Computed values

Compound  Symmetry  Method  G-modulus [GPa]  Young modulus [GPa]
Nb₃Ru₂CuSn₃  Cc  DFT-r2SCAN  66  174